Formula & Space group & Case & Method & Result \\
\hline
Sr2SnO4 & No. 138 & Sn-site Bi (Bi_Sn), 1 out of 4 & r2SCAN meta-GGA & a 5.880 Å; length of lattice vector c 12.48 Å; mean distance between the dopant and its 6 nearest neighbours 2.181 Å; relative change in volume per atom 3.582 % \\
InGaNAs & No. 156 & In-site Cd (Cd_In), 1 out of 9 & r2SCAN meta-GGA & a 3.751 Å; length of lattice vector c 6.233 Å; mean distance between the dopant and its 3 nearest neighbours 2.355 Å; relative change in volume per atom 0.170 % \\
tetradymite-type Bi2Te2Se & - & Bi-site Hf (Hf_Bi), 1 out of 14 & r2SCAN+D3(BJ) & a 4.318 Å; length of lattice vector c 30.65 Å; mean distance between the dopant and its 6 nearest neighbours 2.813 Å; relative change in volume per atom -0.409 % \\
C15 TaCr2 & - & Cr-site Li (Li_Cr), 1 out of 16 & r2SCAN meta-GGA & a 6.889 Å; mean distance between the dopant and its 6 nearest neighbours 2.469 Å; relative change in volume per atom -0.192 % \\
beta-MoGe2 & No. 139 & Ge-site Sn (Sn_Ge), 1 out of 18 & r2SCAN meta-GGA & a 3.335 Å; length of lattice vector c 8.252 Å; mean distance between the dopant and its 10 nearest neighbours 2.784 Å; relative change in volume per atom 1.732 % \\
Ga4NP2As & No. 25 & As-site C (C_As), 1 out of 4 & r2SCAN meta-GGA & a 3.686 Å; b lattice parameter 3.673 Å; length of lattice vector c 10.37 Å; mean distance between the dopant and its 4 nearest neighbours 2.003 Å; relative change in volume per atom -3.890 % \\
Hf3ZrBi2As2 & P3m1 & - & r2SCAN meta-GGA & a 3.946 Å; length of lattice vector c 13.40 Å \\
Sr2LuBiO6 & R-3 & W substituting for Bi, 1 in 4 & r2SCAN meta-GGA & a 5.917 Å; length of lattice vector c 14.45 Å; mean distance between the dopant and its 6 nearest neighbours 1.939 Å; relative change in volume per atom -0.455 % \\
TaCrAlC & No. 187 & - & GGA-PBEsol & a 2.976 Å; length of lattice vector c 13.14 Å \\
Pd2Au7CuSn6 & No. 6 & Au-site Li (Li_Au) (site 6 of 7), 1 out of 14 & r2SCAN meta-GGA & a 8.032 Å; b lattice parameter 4.230 Å; length of lattice vector c 9.471 Å; mean distance between the dopant and its 12 nearest neighbours 2.891 Å \\
Fe5Pt2PdNi2 & No. 123 & Pt-site Co (Co_Pt), doped with 12.5% cobalt & r2SCAN meta-GGA & a 2.662 Å; length of lattice vector c 17.96 Å; mean distance between the dopant and its 12 nearest neighbours 2.622 Å; relative change in volume per atom -1.030 % \\
Sc2SbTe & P4/mmm & - & r2SCAN meta-GGA & a 4.158 Å; length of lattice vector c 5.879 Å \\
Ni3Cu3Al2 & No. 156 & Al-site Sn (Sn_Al) (next to 6 Al and 6 Cu), doped with 12.5% tin & r2SCAN meta-GGA & a 2.638 Å; length of lattice vector c 16.17 Å; mean distance between the dopant and its 12 nearest neighbours 2.657 Å; relative change in volume per atom 2.443 % \\
Cu2CdGeSe2Te2 & C2 & - & r2SCAN meta-GGA & a 12.90 Å; b lattice parameter 5.986 Å; length of lattice vector c 5.974 Å \\
Fe2AlSi & No. 123 & Fe-site Co (Co_Fe), 1 out of 16 & r2SCAN meta-GGA & a 2.777 Å; length of lattice vector c 5.579 Å; mean distance between the dopant and its 14 nearest neighbours 2.572 Å; relative change in volume per atom -0.102 % \\
Nb5Se4 & No. 87 & Nb-site Fe (Fe_Nb) (7-fold site), 1 out of 15 & r2SCAN meta-GGA & a 9.884 Å; length of lattice vector c 3.485 Å; mean distance between the dopant and its 7 nearest neighbours 2.671 Å; relative change in volume per atom -0.194 % \\